## TeSeO4 [Pmc2_1]
r2SCAN+rVV10 results
bulk modulus: 38 GPa

## Cs3Sb2Br9 [P-3m1], temperature: 300, bands: hse06, carriers: holes, doping: 19
AMSET (r2SCAN's bands fitted to HSE06's, with spin-orbit coupling) results
AMSET hole drift mobility at T = 300 K: 5 cm²/Vs
AMSET-calculated p-type mobility at 300 K along the axis with the second-highest mobility: 2 cm²/Vs
fraction of hole scattering due to polar phonons in the pure crystal at 300 K: 99 %
polar optical phonon scattering rate of holes in the pure crystal at 300 K: 386.9 per ps
AMSET-calculated mobility at 300 K for a hole concentration of 10¹⁹ cm⁻³: 13 cm²/Vs
hole conductivity σ_p from AMSET (10¹⁹ holes/cm³, 300 K): 21 S/cm

## Na2TiOS2 [P2_1/c]
r2SCAN+rVV10 results
bulk modulus: 34 GPa

## Li3MgB6C6 [P312]
r²SCAN results
density ρ: 2.19 g/cm^3
signed distance to the hull of all other phases (positive above): 75 meV/atom
cohesive energy (E_coh): 5.84 eV per atom
DOS at E_F: 0.20 per eV per atom

## ScSiO2N [C2/m], temperature: 300, grain: 20
Boltzmann equation in PET-MAD, on a structure that the potential relaxed and DFT didn't results
relative coherence contribution to the lattice thermal conductivity at 300 K (BTE, machine-learned potential): 1.67 %
proportion of heat-carrying phonon scattering due to 4-phonon interactions at 300 K (Peierls-Boltzmann equation, machine-learning force field): 4.6 %
κ-weighted median phonon MFP (MLIP, BTE, 300 K): 31.8 nm
lattice thermal conductivity along the a axis at 300 K from the Boltzmann transport equation with a machine learning interatomic potential: 9.33 W m⁻¹ K⁻¹
bb component of the lattice thermal conductivity tensor at 300 K (BTE with MLIP force constants): 27.44 W m⁻¹ K⁻¹
κ_ph ∥ c (300 K, BTE, ML potential): 19.97 W m⁻¹ K⁻¹

## K12WO6 [P2_1/c]
r²SCAN results
calculated energy gap: 0.0 eV

## MgCdSb2 [P21/c]
HSE results
calculated energy gap: 0.9 eV

## CoNiSi4 [R-3m]
r2SCAN, from the optical spectrum results
plasma frequency of the conduction electrons: 5.79 eV

## In3AsP2 [Imm2], wavelength: 670, thickness: 2000, diameter: 20, bias: 3, gap: HSE06, bands: semilocal
AMSET (on r2SCAN's bands) results
electron mobility (μ_e) in the PD: 4984.4 cm²/Vs
hole mobility in the photodiode: 168.3 cm²/Vs

## Au6Ge5S9 [P2221]
r2SCAN+rVV10 results
calculated energy gap: 0.0 eV

## NaNbO3 [R-3], gap: HSE06, wavelength: 589, thickness: 500
r2SCAN with independent particles and HSE06's gap, at 589 nm results
refractive index at 589 nm (for photon energies below the direct gap): 2.00
birefringence at 589 nm (if below the direct band gap): 0.184

## CaIn2O4 [Fd-3m]
r²SCAN results
density ρ: 5.55 g/cm^3
signed distance to the hull of all other phases (positive above): 15 meV/atom
cohesive energy (E_coh): 4.84 eV per atom

## La2PdThO6 [P4/mmm]
r²SCAN results
net magnetization: 0.0 μB/atom

## (001)-oriented CdSbP surface [P4_12_12]
r²SCAN results
surface energy per unit area: 0.4 J m-2

## Rb3Zn7TlSn6Sb10 [R3c]
HSE results
mean atomic volume: 31 Å³/atom

## W7Te12S14 [P3]
r2SCAN+rVV10 results
mean atomic volume: 25 Å³/atom